Calculated properties

Formula & Space group & Theory & Bulk modulus [GPa] \\
\hline
Sc4AlC2Sb & P-6m2 & DFT-r2SCAN & 99 \\